Calculated properties

## AgMgRbTe2 (No. 119), (100) surface plane, t_film = 6.7 Å
DFT (PBEsol) results
electron affinity: 3.1 eV